Computed values

With r2SCAN+rVV10//rev-vdW-DF2, we obtain for bond scission in RhCl(PF3)2* to give RhCl(PF3)* and PF3* on Rh(111) with a pre-existing C2H5 adlayer of density 5.1 nm⁻² (cell cross-section 1.57 nm^2) (remark: the same calculation in rev-vdW-DF2 missed its lab check on clean surfaces' barriers; the slab's lower magnetic state isn't used) an activation energy (Ea) relative to the adsorbed reactant state of 0.14 eV, a TS energy vs. gas-phase reactant of -2.10 eV and a transition-state destabilization relative to the clean surface, both energies referenced to the gas (positive = less stable) of 1.58 eV.
With PBE0-D3(BJ)/SMD//B3LYP-D4, we obtain for silicon–oxygen bond rupture by F⁻ in water for the Si(OH)3–OZr(OH)3 cluster representing zirconium silicate (associative pathway, 3 additional explicit waters, etchant concentration 1 mol/L) (remark: this method missed its lab check; includes the metal's uptake of water; the metal may hold too few waters; forms with a further bridge, which can be much lower, were left out) a G_rel of the reactant complex (RC) at 25 °C, with the infinitely separated reactants set to zero of -31.5 kJ mol⁻¹, a ΔG_TS1 relative to the sum of the isolated reactants (Si–F bond making, T = 25 °C) of 45.5 kJ mol⁻¹, a Gibbs energy of the addition intermediate at 25 °C measured from the isolated reactants of 8.9 kJ mol⁻¹, a relative free energy of TS2 at 25 °C (Si-O cleavage, separated reactants taken as zero) of 30.1 kJ mol⁻¹ and a Gibbs free energy change from the separated reactants to the product complex at 25 °C of -0.2 kJ mol⁻¹.
Calculations on H loss from cyclo[CH2CH2CH2CH2CH2CH2CH2CH2]* to the surface, giving cyclo[CH2CH2CH2CH2CH2CH2CH2CH]* + H*, on Ir(211) with harmonic transition-state theory on rev-vdW-DF2 (remark: this method missed its lab check on barriers) yield a log₁₀ of the forward rate constant kf (s⁻¹) at 200 °C of 10.3, a log₁₀ of the forward rate constant kf (s⁻¹) at 300 °C of 10.8, a log₁₀ of the forward rate constant kf (s⁻¹) at 400 °C of 11.1, a lg(k_rev/s⁻¹) at 300 °C, site-normalised, unit coverages of 4.1 and a log10 of the reactive sticking coefficient at 300 °C of 0.0.
With r2SCAN, we obtain for the 14 O atoms (those within 4 Å of the defect) at an O vacancy holding two H (charge 0; as two H on metals; the missing O was bonded to 3 In; nearest metals In at 2.0 Å, In at 2.4 Å, In at 2.5 Å, In at 2.6 Å and In at 3.1 Å) in a-InGaZnO (In:Ga:Zn = 5:1:6) (remark: not checked against measurements; a learned potential made the glass; includes a lasting rearrangement of the glass) a mean O 1s binding energy shift in the initial-state approximation, relative to the same atoms without the defect of -0.05 eV.